Computed values

Q: What does MS2 give for the (11-20) surface of PbZnSSe [P3m1] (7.9 Å film) (remark: doubtful: it includes the strain energy of another functional's geometry)?
A: The surface energy σ is 0.15 J/m².

Q: What does GGA-PBE give for AgCuNiAl [F-43m, cubic]?
A: The a-axis length is 6.017 Å.